First-principles data

formula & space group & theory & result \\
\hline
V$_{3}$Mo$_{2}$Cr$_{2}$ & C2/m & r2SCAN + spin-orbit coupling & magnetocrystalline anisotropy K 0.013 MJ/m³; anisotropy energy E$_{ani}$ 0.0026 meV per magnetic atom \\
Co$_{3}$Ir$_{5}$ & C2/c & r2SCAN + spin-orbit coupling & magnetocrystalline anisotropy K 0.92 MJ/m³; anisotropy energy E$_{ani}$ 0.20 meV per magnetic atom; anisotropy field B$_{a}$ 2.8 T; magnetic hardness parameter κ 1.28; theoretical limit of the magnetic energy product (BH)_max 141 kJ/m³ \\
La12Co6Ni & Im-3 & r2SCAN + spin-orbit coupling & magnetocrystalline anisotropy K 0.047 MJ/m³; anisotropy energy E$_{ani}$ 0.025 meV per magnetic atom \\
La3Mn2Si2N3 & I4/mmm & r2SCAN + spin-orbit coupling & magnetocrystalline anisotropy K 0.078 MJ/m³; anisotropy energy E$_{ani}$ 0.041 meV per magnetic atom \\
Hf$_{2}$V$_{3}$Mn & R-3m & r2SCAN + spin-orbit coupling & magnetocrystalline anisotropy K -9.37 MJ/m³; anisotropy energy E$_{ani}$ -1.4 meV per magnetic atom \\
Ni$_{2}$VS$_{4}$ & Imma & r2SCAN + spin-orbit coupling & magnetocrystalline anisotropy K 0.20 MJ/m³; anisotropy energy E$_{ani}$ 0.048 meV per magnetic atom \\
Cr$_{2}$PdC & R3m & r2SCAN + spin-orbit coupling & magnetocrystalline anisotropy K -0.66 MJ/m³; anisotropy energy E$_{ani}$ -0.098 meV per magnetic atom \\
V$_{2}$AsN & P6$_{3}$/mmc & r2SCAN + spin-orbit coupling & magnetocrystalline anisotropy K -0.53 MJ/m³; anisotropy energy E$_{ani}$ -0.079 meV per magnetic atom \\
CrPd$_{2}$Pt$_{9}$ & P4/mmm & r2SCAN + spin-orbit coupling & magnetocrystalline anisotropy K -2.67 MJ/m³; anisotropy energy E$_{ani}$ -3.0 meV per magnetic atom \\
Y2Co2Cu & Immm & r2SCAN + spin-orbit coupling & magnetocrystalline anisotropy K 0.067 MJ/m³; anisotropy energy E$_{ani}$ 0.019 meV per magnetic atom \\
BiScCr$_{2}$O$_{6}$ & R3 & r2SCAN + spin-orbit coupling & magnetocrystalline anisotropy K -0.10 MJ/m³; anisotropy energy E$_{ani}$ -0.035 meV per magnetic atom \\
MnPd$_{14}$Cu & P4/mmm & r2SCAN + spin-orbit coupling & magnetocrystalline anisotropy K -0.38 MJ/m³; anisotropy energy E$_{ani}$ -0.56 meV per magnetic atom \\
MnTiO$_{4}$ & P2/c & r2SCAN + spin-orbit coupling & magnetocrystalline anisotropy K 0.024 MJ/m³; anisotropy energy E$_{ani}$ 0.0088 meV per magnetic atom \\
MnTaS$_{4}$ & C2/m & r2SCAN + spin-orbit coupling & magnetocrystalline anisotropy K 0.048 MJ/m³; anisotropy energy E$_{ani}$ 0.035 meV per magnetic atom; anisotropy field B$_{a}$ 0.32 T; magnetic hardness parameter κ 0.64; theoretical limit of the magnetic energy product (BH)_max 29 kJ/m³ \\
Mn$_{3}$Zn$_{5}$ & Cmmm & r2SCAN + spin-orbit coupling & magnetocrystalline anisotropy K 0.080 MJ/m³; anisotropy energy E$_{ani}$ 0.019 meV per magnetic atom; anisotropy field B$_{a}$ 0.52 T; magnetic hardness parameter κ 0.82; theoretical limit of the magnetic energy product (BH)_max 30 kJ/m³ \\
Ni$_{2}$Pt$_{4}$Cu$_{3}$ & C2/m & r2SCAN + spin-orbit coupling & magnetocrystalline anisotropy K 1.45 MJ/m³; anisotropy energy E$_{ani}$ 0.54 meV per magnetic atom; anisotropy field B$_{a}$ 14 T; magnetic hardness parameter κ 5.14; theoretical limit of the magnetic energy product (BH)_max 14 kJ/m³ \\
Sc$_{5}$Co$_{6}$Al & Cmmm & r2SCAN + spin-orbit coupling & magnetocrystalline anisotropy K 0.028 MJ/m³; anisotropy energy E$_{ani}$ 0.0051 meV per magnetic atom \\
VNi$_{15}$Sb$_{4}$ & P4/mmm & r2SCAN + spin-orbit coupling & magnetocrystalline anisotropy K 0.23 MJ/m³; anisotropy energy E$_{ani}$ 0.040 meV per magnetic atom \\
Mg2Co3Zn & R-3m & r2SCAN + spin-orbit coupling & magnetocrystalline anisotropy K 1.70 MJ/m³; anisotropy energy E$_{ani}$ 0.29 meV per magnetic atom; anisotropy field B$_{a}$ 7.6 T; magnetic hardness parameter κ 2.60; theoretical limit of the magnetic energy product (BH)_max 63 kJ/m³ \\
NbMnNiPt & Pmmm & r2SCAN + spin-orbit coupling & magnetocrystalline anisotropy K 0.35 MJ/m³; anisotropy energy E$_{ani}$ 0.12 meV per magnetic atom; anisotropy field B$_{a}$ 2.2 T; magnetic hardness parameter κ 1.69; theoretical limit of the magnetic energy product (BH)_max 31 kJ/m³ \\
VMoAs$_{4}$ & Cm & r2SCAN + spin-orbit coupling & magnetocrystalline anisotropy K 0.0030 MJ/m³; anisotropy energy E$_{ani}$ 0.0019 meV per magnetic atom \\
LaNi$_{2}$Pd$_{3}$ & P6/mmm & r2SCAN + spin-orbit coupling & magnetocrystalline anisotropy K 0.19 MJ/m³; anisotropy energy E$_{ani}$ 0.059 meV per magnetic atom \\
Tl$_{2}$AgCrCl$_{6}$ & C2/m & r2SCAN + spin-orbit coupling & magnetocrystalline anisotropy K 0.0015 MJ/m³; anisotropy energy E$_{ani}$ 0.0022 meV per magnetic atom \\
FeNiCuGe2 & Pmma & r2SCAN + spin-orbit coupling & magnetocrystalline anisotropy K 0.18 MJ/m³; anisotropy energy E$_{ani}$ 0.073 meV per magnetic atom \\